First-principles data

r²SCAN run on zinc-blende InP (F-43m), complex of H at an interstitial site and a Mg atom occupying an In lattice site, charge 0, C3v symmetry, atom: the defect's H, with 1 P and 1 Mg as neighbours (remark: the cell may be too small) finished: P–H–Mg bond angle = 178 degrees